Q: What does LAK on r2SCAN geometries give for a Zn atom (bonded to 4 O; 3.66 Å from the defect) at interstitial H (charge -1; as H on metal; nearest metals Zn at 1.8 Å, In at 1.9 Å, Zn at 2.4 Å, In at 3.3 Å and Zn at 3.4 Å) in amorphous In-Ga-Zn oxide (In:Ga:Zn = 2:1:2) (remark: such values missed their lab check; a learned potential made the glass; usually not the lowest form at this charge)?
A: The ⁶⁷Zn C_Q is -10.9 MHz.

Task: estimate the PBEsol ΔSCF on r2SCAN+rVV10 geometries result for a Cl atom (in Cl4Mo; bonded to Mo; one of 2 alike) of reacted MoCl5 (split into Cl4Mo (on Mo and O) and Cl (on Mo)) on Mo(110), with half a layer of O in threefold hollows (2×1) (coverage 0.89 per nm²) (remark: its lab check passed, but had no case like this; other products may be lower).
Answer: Fermi-referenced Cl 2p3/2 XPS binding energy calibrated to a single measured peak 197.71 eV

Task: estimate the HSE06 on r2SCAN geometries result for an In atom (neighbours O at 2.08, 2.08, 2.23, 2.40 and 2.47 Å; nearest metal Zn at 2.98 Å; 3.77 Å from the defect) at an O vacancy holding one H (charge 0; as H on metal; the missing O was bonded to 2 Ga and 1 Zn; nearest metals Ga at 1.7 Å, Ga at 1.8 Å, Zn at 3.1 Å, Zn at 3.4 Å and In at 3.8 Å) in underdense amorphous InGaZnO4 of density 5.24 g/cm³ (remark: a learned potential made the glass; this form is never the stable one in HSE06).
Answer: s contribution to the local spin moment in the PAW sphere 0.035 electrons, p-orbital spin population in the atom's PAW sphere 0.032 electrons and d contribution to the atomic spin moment inside the PAW sphere 0.010 electrons

Task: estimate the r2SCAN on r2SCAN+rVV10 geometries result for a Cl atom (in Cl2H2MoO2; bonded to Mo) of the adsorbed product of the step O-MoCl3(OH)* + H2O → O-MoCl2(OH)2* + HCl (earlier: MoCl5 binds at O-H and loses Cl as HCl, then H2O replaces the grafted group's Cl with OH, releasing HCl) on α-cristobalite SiO2(101) surface with 4.9 single silanol groups per nm² (coverage 0.61 per nm²) (remark: the product may have lower forms).
Answer: Q_Bader of Cl (ground state) -0.47 e, final-state Bader charge of Cl, including the core-hole charge 0.13 e and change in adsorbate Bader electron population from the ground state to the core-hole state (overestimates electron transfer) 0.20

Q: What does DFT-HSE06 give for the H–O complex (H_{i}–O_{i}) in hafnium zirconate [Pc] (polar orthorhombic phase, Hf and Zr in alternate (001) planes, charge 0, spin 1/2, about C1 symmetry, nucleus: H with 1 O at 0.99 Å and 1 Zr at 2.27 Å, part of the defect, 3.2 Å from the atom with the most spin) (remark: this charge is never the stable one)?
A: The smallest-magnitude principal value of the ¹H hyperfine tensor is 0.70 MHz, the ¹H hyperfine parameter A2 (principal values ordered by magnitude) is 2.05 MHz and the strongest principal component of the ¹H hyperfine interaction is 8.11 MHz.

Q: What does HISS give for near-interface O vacancy in GeO2/Ge(001) (2.1 Å into the amorphous GeO2 from interface 1, total charge 0, reaction: Ge-Ge + H2 → Ge-H + H-Ge) (remark: one path at one site in one model; may include a change elsewhere in the stack; not checked against measurements)?
A: The energy of the initial state with respect to the neutral site plus free H2 is 0.21 eV, the saddle-point energy relative to the neutral site and H2 at infinite separation is 3.06 eV and the final-state energy on the reaction path, measured from the unreacted neutral site and isolated H2 is 0.90 eV.

Task: estimate the ωB97M-V//ωB97X-D3(BJ) result for the reactant complex of the gas-phase protolysis TaBr5 + CH3OH → Ta(CH3O)Br4 + HBr (singlet) (remark: not checked against measurements).
Answer: enthalpy minus the summed enthalpies of the isolated reactants, all at 298 K -87.0 kJ/mol

Task: estimate the transition-state theory on r2SCAN+rVV10 result for trimethylaluminium adsorbed on a full inhibitor layer of aniline (bound by aniline + OH* → C6H6N* + H2O; 4.5 per nm²) on amorphous Al2O3 with 7.2 OH per 100 Å² of surface (1.11 nm² cell, gas at 10 Pa) (remark: not checked against measurements; one patch of a glass that a learned potential made; the slab has a lower form; with estimated vibrations).
Answer: log10 of the fractional coverage of physisorbed or chemisorbed intact molecules in equilibrium with the gas at 250 °C, not counting reactions -12.2

Q: What does DFT-r2SCAN give for a Zn atom (bonded to 3 O and 1 H; to 4 O without the defect; 1.75 Å from the defect) at an O vacancy holding two H (charge 0; as two H on metals; the missing O was bonded to 4 Zn; nearest metals Zn at 1.7 Å, Zn at 1.8 Å, Zn at 2.8 Å, Zn at 2.9 Å and Zn at 3.7 Å) in amorphous gallium zinc oxide with an atomic Ga:Zn ratio of 1:5 (remark: not checked against measurements; a learned potential made the glass; with the core hole its sign may differ)?
A: The Zn 1s BE shift (initial state only) vs. mean Zn BE of the defect-free film is 0.69 eV and the initial-state contribution to the Zn 1s binding energy shift, referenced to the same atom with no defect present is 0.67 eV.

Q: What does r2SCAN+rVV10 give for a full inhibitor layer of HCOOH (bound by HCOOH + OH* → CHO2* + H2O) on amorphous HfO2 with 6.7 OH per nm² (1.19 nm² cell, 6.7 molecules per nm²) (remark: this method missed its lab check on layers' densities and losses; one patch of a glass that a learned potential made)?
A: The mean per-molecule reaction energy (ΔE) is -0.36 eV and the re-adsorption reaction energy of the least strongly bound molecule is 0.20 eV.

Q: What does HSE06 on r2SCAN geometries give for shear displacement of 1/3[-12-10] across the (10-10) slip plane in aluminium nitride [P63mc] (between atomic planes 1.82 Å apart, under 3% tensile strain along the plane's normal, counting the work against that constant stress) (remark: not checked against measurements)?
A: The γus (normal relaxation only) is 2540 mJ/m².

Task: estimate the DFT-r2SCAN result for carborundum [F-43m] (in shear on (111) along [11-2], other stresses relaxed).
Answer: elastic strain energy per atom at a shear strain of 21% 188.6 meV atom⁻¹, elastic strain energy per atom at a shear strain of 24.5% 247.0 meV atom⁻¹, elastic strain energy per atom at a shear strain of 28% 310.3 meV atom⁻¹, elastic strain energy per atom at a shear strain of 31.5% 377.4 meV atom⁻¹, elastic strain energy per atom at a shear strain of 35% 447.6 meV atom⁻¹ and elastic strain energy per atom at a shear strain of 38.5% 520.2 meV atom⁻¹

Q: What does r2SCAN + T-matrix and Boltzmann transport give for substitutional C (C_{Si}) in diamond cubic elemental silicon (neutral, 1e20 defects/cm³) (remark: this method missed its lab check)?
A: The average defect scattering rate of 1 THz phonons from mass contrast alone is 0.0084 ns⁻¹, the average defect scattering rate of 1.5 THz phonons from mass contrast alone is 0.044 ns⁻¹, the average defect scattering rate of 2 THz phonons from mass contrast alone is 0.14 ns⁻¹, the average defect scattering rate of 3 THz phonons from mass contrast alone is 0.95 ns⁻¹, the average defect scattering rate of 4 THz phonons from mass contrast alone is 5.6 ns⁻¹ and the average defect scattering rate of 6 THz phonons from mass contrast alone is 22 ns⁻¹.

Task: estimate the ωB97M-V/C-PCM//B3LYP-D4 result for silicon–hydrogen bond scission in SiH3-H on reaction with HF2⁻ under aqueous conditions (3 further explicit waters, etchant at 1 mol/L, associative path) (remark: this method missed its lab check).
Answer: ΔGRC relative to isolated reactants (T = 25 °C) 27.8 kJ/mol, Gibbs free energy of the first transition state (Si-F bond formation and 2 H transfers) relative to the separated reactants at 25 °C 70.1 kJ/mol, Gibbs energy of the addition intermediate at 25 °C measured from the isolated reactants 59.6 kJ/mol, ΔG‡ of TS2 (Si–H scission with H transfer, 25 °C) measured from the separated reactants 71.1 kJ/mol and product-complex free energy at 25 °C, referenced to the free reactants -66.1 kJ/mol

Task: estimate the r2SCAN+rVV10 result for HfCp(NMe2)3 adsorbed on bare rutile TiO2(110) (coverage 0.87 per nm², intact) (remark: not checked against measurements; depends on the slab's thickness; at best metastable, as a reacted form is lower in r2SCAN+rVV10).
Answer: ΔE_ads (negative means binding) -1.34 eV

Task: estimate the transition-state theory on ωB97M(2)//PBE0-D3(BJ) result for the gas-phase reaction SiH3Cl + HF → SiH3F + HCl (remark: not checked against measurements; the barrier from the reactants' complex may be much higher).
Answer: log10 of the pseudo-first-order rate constant in s⁻¹ at 100 Pa of co-reactant and 200 °C -8.7, log10 of the pseudo-first-order rate constant in s⁻¹ at 100 Pa of co-reactant and 300 °C -6.6 and log10 of the pseudo-first-order rate constant in s⁻¹ at 100 Pa of co-reactant and 400 °C -5.0

Q: What does ωB97M-V//r2SCAN+rVV10 with a CCSD(T) cluster correction give for the reaction AsH3(g) + H* → AsH2* + H2(g) (exchange with a surface group; the two bonds swap partners) at a surface Ge atom next to Ge on hydrogen-covered silicon (001) 2×1 surface (2.36 nm² cell) (remark: not checked against measurements)?
A: The activation energy from the adsorbed state is 2.27 eV, the ETS relative to separated reactants is 2.03 eV, the energy barrier of the reverse surface reaction, from adsorbed products is 2.58 eV and the overall energy barrier including desorption (largest rise from any state to a later one) is 2.27 eV.

Q: What does DFT-PBEsol give for interstitial F at the tetragonal MoSi2(110)/Si-terminated 3C-SiC(111) coincidence interface (one solute atom per 0.71 nm², matched at 4:9 surface cells, rotated by 0.1°, SiC strained by -2% and -2.3%) (remark: the same calculation in r2SCAN missed its lab check; an idealized interface, with no sites tried inside the SiC)?
A: The Rice-Wang change in work of separation per solute atom, solute on the MoSi2 fracture surface (negative if embrittling) is -1.72 eV.

Q: What does HSE06 on r2SCAN geometries give for an O atom (neighbours Ga at 1.80 Å (which has 4 O), Ga at 1.81 Å (5 O), Ga at 1.93 Å (5 O); H at 2.21 Å; 2.21 Å from the defect) at interstitial H (charge 0; as H on metal; nearest metals Ga at 1.8 Å, Ga at 2.2 Å, Ga at 2.6 Å, Ga at 2.8 Å and Ga at 3.4 Å) in amorphous Ga2O3 (remark: a learned potential made the glass; this form is never the stable one in HSE06)?
A: The s contribution to the local spin moment in the PAW sphere is 0.003 electrons and the p-orbital spin population in the atom's PAW sphere is 0.037 electrons.

Q: What does optB88-vdW//rev-vdW-DF2 give for SiH2N(CH3)2 adsorbed on the TiSi2 (131) facet terminated by silicon and titanium (C54 structure, a axis shortest, c axis longest) (remark: the same calculation in rev-vdW-DF2 missed its lab check)?
A: The formation energy ΔEf with respect to gaseous CH4, NH3, SiH4 and H2 is -0.61 eV.

Task: estimate the scalar-relativistic r2SCAN result for the S–Fe pair (neutral atoms, isolated) (lowest electronic state found, relative to the separate atoms) (remark: not checked against measurements).
Answer: interaction energy ΔE_int at 1.1 Å 34.64 eV, interaction energy ΔE_int at 1.2 Å 20.92 eV, interaction energy ΔE_int at 1.3 Å 11.91 eV, interaction energy ΔE_int at 1.4 Å 5.823 eV, interaction energy ΔE_int at 1.5 Å 1.726 eV and interaction energy ΔE_int at 1.6 Å -0.921 eV

Task: estimate the ωB97M-V/SMD//B3LYP-D4 with no outer waters result for the aqueous equilibrium [Ti(H2O)7]⁴⁺ + F⁻ ⇌ [TiF(H2O)5]³⁺ + 2 H2O (remark: this method missed its lab check; the method's mean absolute error on like measurements is 8.1 log units).
Answer: lg K for complex formation at 25 °C 36.9 and standard Gibbs free energy of reaction at 25 °C -210.8 kJ/mol

Task: estimate the HISS result for an undercoordinated Si site (three C neighbors, one dangling bond) to which H has been added near the boundary between SiO2 and the polar planes of 4H-SiC (model 3) (0.7 Å into the 4H-SiC from interface 1, the Si face, (0001), of 4H-SiC against SiO2) (remark: one site in one model; a lower structure may be missing; the same calculation in HSE06 missed its lab check).
Answer: passivation energy (negative if exothermic) relative to molecular H2, for EF at the 4H-SiC mid-gap -1.67 eV

Task: estimate the optB88-vdW//r2SCAN+rVV10 result for the reaction HfCp(NMe2)3 → C11H22HfN3* + H* (by C-H scission; HfCp(NMe2)3 = (cyclopentadienyl)tris(dimethylamido)hafnium) at a full inhibitor layer of benzaldehyde (bound by benzaldehyde → C7H5O* + ½ H2; 2.5 per nm²) on bare ruthenium(0001) (1.57 nm² cell) (remark: not checked against measurements; a product has no bond to the surface, and might desorb).
Answer: energy of the adsorbed products relative to the separated reactants -0.26 eV

Q: What does harmonic transition-state theory on optB88-vdW//rev-vdW-DF2 give for I abstraction from adsorbed SiI2OC(CH3)(CHC(CH3)(O)), giving SiIOC(CH3)(CHC(CH3)(O))* + I*, on Ni/Si-terminated NiSi(111) (remark: the same calculation in rev-vdW-DF2 missed its lab check on barriers; no saddle was found on the path)?
A: The log10 kf(200 °C) in s⁻¹ is 12.0, the log10 kf(300 °C) in s⁻¹ is 12.4, the log10 kf(400 °C) in s⁻¹ is 12.7 and the log10 of the reverse rate coefficient in s⁻¹ per surface site at 300 °C, for unit coverages of the reacting species is 8.7.

Task: estimate the PBEsol + Landauer transport result for the CsCl-type IrAl(110)/7.9 N atoms per nm²/CsCl-type IrAl(110) junction (listed from the bottom up, close-packed rows parallel) (remark: the same calculation in r2SCAN missed its lab check on sharp joins of pure metals; an idealized interface; a lower structure may exist).
Answer: resistance-area product 7.09 fΩ m², mean probability of electron backscattering at the interface 69.7 % and ballistic Landauer conductance per unit area 0.09819 ×10¹⁵ S/m²

Task: estimate the ωB97M-V//ωB97X-D3(BJ) result for the gas-phase abstraction Ru(C2H5)Cp(CO)2 + NH2 → Ru(CH3CH)Cp(CO)2 + NH3.
Answer: Eckart κ(T) for the highest transition state at T = 100 °C 2.8, Eckart κ(T) for the highest transition state at T = 200 °C 2, Eckart κ(T) for the highest transition state at T = 300 °C 1.6 and Eckart κ(T) for the highest transition state at T = 400 °C 1.4

Task: estimate the DFT-r2SCAN result for rhombohedral InGaZnO4 (R3m) with Ti substituting for 11.1% of the Ga (1.4×10²¹ dopants per cm³) (crystal with Ga and Zn in separate layers, periodic array of neutral dopants, at the undoped r2SCAN lattice, no spin-orbit coupling) (remark: not checked against measurements).
Answer: calculated bandgap of the undoped material 1.749 eV

Q: What does r2SCAN-D4//ωB97X-D3(BJ) give for the gas-phase dissociative ionization e⁻ + Si(NMe2)2(OiPr) → Si(NMe2)(OiPr) + NMe2⁺ + 2 e⁻ (remark: not checked against measurements; a ground state's spin is unsure; the ion is taken intact, though it has a lower isomer)?
A: The thermodynamic threshold energy at 0 K is 10.52 eV.

Task: estimate the DFT-r2SCAN result for an O atom (bonded to 2 Ga and 1 Zn; 3.35 Å from the defect) at an O vacancy holding two H (charge +2; as one H on metal and a hydroxyl; the missing O was bonded to 2 In, 1 Ga and 1 Zn; nearest metals Ga at 1.9 Å, Zn at 2.4 Å, In at 2.7 Å, In at 3.0 Å and In at 3.7 Å) in amorphous In-Ga-Zn-O (In:Ga:Zn = 3:2:1) (remark: not checked against measurements; a learned potential made the glass; without the cell's charged background, about 0.2 eV higher per unit of positive charge; with the core hole its sign may differ).
Answer: O 1s BE shift (initial state only) vs. mean O BE of the defect-free film 0.38 eV and initial-state contribution to the O 1s binding energy shift, referenced to the same atom with no defect present 0.22 eV

Task: estimate the ωB97M-V without VV10//ωB97X-D3(BJ) result for gaseous GaCl2(Me-amd) (name: dichloro(N,N'-dimethylacetamidinato)gallium) (remark: not checked against measurements).
Answer: mean static electronic polarisability 17.8 Å^3

Q: What does RPBE on r2SCAN geometries give for Ir-for-Zr substitution in amorphous Zr41Si11N48 (mean over sites) (remark: not checked against measurements; a learned potential made the glass; some hops don't start from their lowest state; other atoms move most in some hops; sites were chosen for an easy hop of the host's atom)?
A: The Em into a neighbouring V_Zr is 1.53 eV.